formula & symmetry & case & method & volume [Å³ per atom] \\
\hline
orthorhombic GaNaSe$_{2}$ & Pna2$_{1}$ & NSP calculation & PBE & 28.1 \\
CsLi3TiS4 & P-43m & - & r2SCANh & 28.2 \\